{"compound": "cubic RhF₃", "space_group": "Fd-3m", "system": "Vac_Rh (q = 0), 32-atom host supercell, F-rich regime", "method": "r²SCAN+D3(BJ)", "ΔE_f [eV]": -2.1}